r2SCAN gives an O atom (bonded to 1 In and 2 Ga; to 3 Ga without the defect; 3.51 Å from the defect) at interstitial H (charge -1; as H on metal; nearest metals Ga at 1.5 Å, Ga at 2.7 Å, Ga at 2.9 Å, In at 3.2 Å and Ga at 3.3 Å) in In-Ga-O in the amorphous phase (In:Ga at. ratio 1:5) (remark: not checked against measurements; a learned potential made the glass; usually not the lowest form at this charge; includes a lasting rearrangement of the glass; without the cell's charged background, about 0.2 eV higher per unit of positive charge; with the core hole its sign may differ) an initial-state O 1s binding-energy shift (relative to its element's mean in the defect-free film) of -0.36 eV and an initial-state O 1s binding-energy shift (relative to the same atom without the defect) of -0.19 eV.
r2SCAN gives an O atom (bonded to 1 In and 2 Ga; 3.40 Å from the defect) at interstitial H (charge +1; as a hydroxyl; nearest metals In at 2.5 Å, In at 2.6 Å, In at 2.7 Å, Ga at 2.8 Å and Ga at 2.8 Å) in amorphous In-Ga oxide (In:Ga = 1:1) (remark: not checked against measurements; a learned potential made the glass; includes a lasting rearrangement of the glass; without the cell's charged background, about 0.2 eV higher per unit of positive charge; with the core hole its sign may differ) an initial-state O 1s binding-energy shift (relative to its element's mean in the defect-free film) of 0.41 eV and an initial-state O 1s binding-energy shift (relative to the same atom without the defect) of -0.03 eV.
r2SCAN gives an O atom (bonded to 4 In; 3.82 Å from the defect) at an O vacancy holding two H (charge +2; as one H on metal and a hydroxyl; the missing O was bonded to 2 In and 2 Zn; nearest metals In at 2.1 Å, In at 2.1 Å, Zn at 2.2 Å, Zn at 2.5 Å and Ga at 3.4 Å) in amorphous InGaZnO4 (cooled at 3 K/ps) (remark: not checked against measurements; a learned potential made the glass; without the cell's charged background, about 0.2 eV higher per unit of positive charge; with the core hole its sign may differ) an initial-state O 1s binding-energy shift (relative to its element's mean in the defect-free film) of 0.26 eV and an initial-state O 1s binding-energy shift (relative to the same atom without the defect) of -0.14 eV.
r2SCAN predicts that an O atom (bonded to 1 Ga and 3 Zn; 2.91 Å from the defect) at interstitial H (charge +1; as a hydroxyl; nearest metals Zn at 2.5 Å, Zn at 2.6 Å, Zn at 2.6 Å, Zn at 2.7 Å and Zn at 2.7 Å) in Ga-Zn-O in the amorphous phase (Ga:Zn at. ratio 1:5) (remark: not checked against measurements; a learned potential made the glass; includes a lasting rearrangement of the glass; without the cell's charged background, about 0.2 eV higher per unit of positive charge; with the core hole its sign may differ) has an initial-state O 1s binding-energy shift (relative to its element's mean in the defect-free film) of -0.23 eV and an initial-state O 1s binding-energy shift (relative to the same atom without the defect) of -0.10 eV.
r2SCAN predicts that an O atom (bonded to 1 In, 1 Ga and 1 Zn; 2.96 Å from the defect) at an O vacancy (charge +2; the missing O was bonded to 1 Ga and 2 Zn; nearest metals Zn at 2.4 Å, Zn at 2.5 Å, Ga at 3.0 Å, Zn at 3.1 Å and Ga at 3.3 Å) in amorphous In-Ga-Zn oxide (In:Ga:Zn = 1:1:2) (remark: not checked against measurements; a learned potential made the glass; without the cell's charged background, about 0.2 eV higher per unit of positive charge; with the core hole its sign may differ) has an initial-state O 1s binding-energy shift (relative to its element's mean in the defect-free film) of -0.02 eV and an initial-state O 1s binding-energy shift (relative to the same atom without the defect) of 0.20 eV.
r2SCAN gives an O atom (bonded to 4 In; 2.75 Å from the defect) at interstitial H (charge +1; as a hydroxyl; nearest metals Ga at 2.5 Å, In at 2.6 Å, In at 2.8 Å, In at 3.1 Å and In at 3.3 Å) in non-crystalline In–Ga–Zn oxide with [In]:[Ga]:[Zn] = 3:2:1 (remark: not checked against measurements; a learned potential made the glass; without the cell's charged background, about 0.2 eV higher per unit of positive charge; with the core hole its sign may differ) an initial-state O 1s binding-energy shift (relative to its element's mean in the defect-free film) of 0.29 eV and an initial-state O 1s binding-energy shift (relative to the same atom without the defect) of 0.18 eV.
r2SCAN gives an O atom (bonded to 4 Zn; 2.76 Å from the defect) at interstitial H (charge -1; as H on metal; nearest metals Zn at 1.7 Å, Zn at 1.7 Å, Zn at 2.9 Å, Zn at 3.1 Å and Zn at 3.2 Å) in In-Zn-O in the amorphous phase (In:Zn at. ratio 1:5) (remark: not checked against measurements; a learned potential made the glass; usually not the lowest form at this charge; without the cell's charged background, about 0.2 eV higher per unit of positive charge; with the core hole its sign may differ) an initial-state O 1s binding-energy shift (relative to its element's mean in the defect-free film) of -0.04 eV and an initial-state O 1s binding-energy shift (relative to the same atom without the defect) of -0.02 eV.
r2SCAN predicts that an O atom (bonded to 3 Ga; 3.34 Å from the defect) at interstitial H (charge +1; as a hydroxyl; nearest metals Ga at 2.3 Å, Ga at 2.4 Å, Ga at 2.7 Å, Ga at 3.0 Å and Ga at 3.0 Å) in non-crystalline In–Ga–Zn oxide with [In]:[Ga]:[Zn] = 1:4:1 (remark: not checked against measurements; a learned potential made the glass; without the cell's charged background, about 0.2 eV higher per unit of positive charge; with the core hole its sign may differ) has an initial-state O 1s binding-energy shift (relative to its element's mean in the defect-free film) of 0.39 eV and an initial-state O 1s binding-energy shift (relative to the same atom without the defect) of 0.30 eV.
r2SCAN gives an O atom (bonded to 2 Ga and 2 Zn; 3.17 Å from the defect) at an O vacancy holding one H (charge -1; as H on metal; the missing O was bonded to 3 Ga; nearest metals Ga at 1.6 Å, Ga at 1.7 Å, Ga at 2.2 Å, Ga at 3.2 Å and Ga at 3.3 Å) in amorphous Ga-Zn oxide (Ga:Zn = 5:1) (remark: not checked against measurements; a learned potential made the glass; metals trap two of the electrons; without the cell's charged background, about 0.2 eV higher per unit of positive charge; with the core hole its sign may differ) an initial-state O 1s binding-energy shift (relative to its element's mean in the defect-free film) of 0.43 eV and an initial-state O 1s binding-energy shift (relative to the same atom without the defect) of 0.03 eV.
r2SCAN gives an O atom (bonded to 3 In; 2.77 Å from the defect) at an O vacancy (charge +2; the missing O was bonded to 3 In and 1 Zn; nearest metals In at 2.3 Å, In at 2.3 Å, In at 2.6 Å, Zn at 2.7 Å and In at 3.3 Å) in In-Zn-O in the amorphous phase (In:Zn at. ratio 2:1) (remark: not checked against measurements; a learned potential made the glass; includes a lasting rearrangement of the glass; without the cell's charged background, about 0.2 eV higher per unit of positive charge; with the core hole its sign may differ) an initial-state O 1s binding-energy shift (relative to its element's mean in the defect-free film) of 0.09 eV and an initial-state O 1s binding-energy shift (relative to the same atom without the defect) of 0.19 eV.
r2SCAN gives an O atom (bonded to 1 In and 2 Zn; 2.79 Å from the defect) at an O vacancy (charge 0; the missing O was bonded to 2 In and 2 Zn; nearest metals In at 1.5 Å, In at 2.0 Å, Zn at 2.5 Å, Zn at 2.9 Å and Zn at 3.0 Å) in In-Zn-O in the amorphous phase (In:Zn at. ratio 1:3) (remark: not checked against measurements; a learned potential made the glass; includes a lasting rearrangement of the glass; with the core hole its sign may differ) an initial-state O 1s binding-energy shift (relative to its element's mean in the defect-free film) of -0.42 eV and an initial-state O 1s binding-energy shift (relative to the same atom without the defect) of -0.18 eV.
r2SCAN gives an O atom (bonded to 1 In, 1 Ga and 1 Zn; 3.87 Å from the defect) at interstitial H (charge +1; as a hydroxyl; nearest metals Zn at 2.5 Å, In at 2.5 Å, Ga at 2.7 Å, In at 2.7 Å and In at 2.9 Å) in non-crystalline In–Ga–Zn oxide with [In]:[Ga]:[Zn] = 2:1:1 (remark: not checked against measurements; a learned potential made the glass; includes a lasting rearrangement of the glass; without the cell's charged background, about 0.2 eV higher per unit of positive charge; with the core hole its sign may differ) an initial-state O 1s binding-energy shift (relative to its element's mean in the defect-free film) of -0.46 eV and an initial-state O 1s binding-energy shift (relative to the same atom without the defect) of 0.04 eV.